DFT results

compound & case & functional & remark & s-orbital spin population in the atom's PAW sphere [electrons] & atomic p spin population (PAW sphere) [electrons] & d contribution to the atomic spin moment inside the PAW sphere [electrons] \\
\hline
amorphous InGaZnO4 of low density (4.75 g/cm³) & In atom (neighbours O at 2.05, 2.08, 2.09 and 2.13 Å; H at 2.33 Å; nearest metal Ga at 3.08 Å; 2.27 Å from the defect) at an O vacancy holding one H (charge 0; as H on metal; the missing O was bonded to 2 In and 1 Ga; nearest metals Ga at 1.8 Å, In at 2.3 Å, Zn at 2.9 Å, In at 3.0 Å and Ga at 3.1 Å) & DFT-r2SCAN & a learned potential made the glass; this form is never the stable one in HSE06 & 0.003 & 0.000 & 0.000 \\